With optB88-vdW, we obtain for WC-type NbN (-1% (0001) biaxial strain) (remark: without LO-TO splitting) a maximum zone-center phonon frequency (no LO-TO splitting) of 543 1/cm.
With PBEsol, we obtain for InGaBi2S6 [P-6m2, hexagonal] (-3% strain applied along the [0001] axis) a volume per atom of 24.2 Å³/atom.
With rSCAN, we obtain for Sn4SiGe5 [R3m, rhombohedral] a formation energy from the elements of 0.11 eV per atom.
With HSE06@PBE, we obtain for a 2D sheet of InS a calculated energy gap of 2.42 eV.
With LAK, we obtain for SiC [P-6m2] (remark: doubtful: it includes the strain energy of another functional's geometry) a formation energy from the elements of 1.27 eV per atom. Experiment gives SiC (phase not stated) a formation enthalpy of -65.3 kJ/mol, or -0.338 eV/atom (298 K).
With LDA, we obtain for Ga2InScO6 [R3, rhombohedral] a length of lattice vector a of 5.175 Å, a lattice constant c of 13.63 Å, a ρ of 6.228 g cm⁻³, an average nearest-neighbor distance of 1.955 Å, a shortest O–X distance (X in the first shell) of 1.925 Å and a d_max from O to its first coordination shell of 2.234 Å.
With PBE, we obtain for CrS2 [P-3m1] a calculated energy gap of 0.00 eV.
Calculations on ScLa5O9 [R3, rhombohedral] with PBEsol yield a volume per atom of 15.5 Å³/atom.